According to r2SCAN meta-GGA, CaO6PtSr2 (#14) (T = 300 K) has a lattice thermal conductivity of 2.5 W/(m K), an isotopically pure lattice thermal conductivity of 2.5 W/(m K), a lattice thermal conductivity in 100 nm grains of 1.9 W/(m K), a lattice thermal diffusivity of 1.0 mm²/s, an isochoric heat capacity of 2.45 MJ/(m³ K) and a heat capacity weighted anharmonic linewidth percent of frequency of 3.0.

At the r²SCAN+U level, Mg6O8VZn (#123) (T = 300 K) shows a lattice thermal conductivity (a) of 24 W/(m K), a lattice thermal conductivity (b) of 24 W/(m K) and a lattice thermal conductivity (c) of 21 W/(m K).